{"compound": "tetragonal SnGe2N4", "space_group": "I-42d", "method": "MACE-MPA-0 (machine-learned potential)", "incompressibility [GPa]": 164}
{"compound": "4H-Ge", "space_group": "P63/mmc", "system": "(0001) surface, 6.6 Å film, hydrogen-capped", "method": "r²SCAN+D3(BJ)", "electron affinity [eV]": 3.75}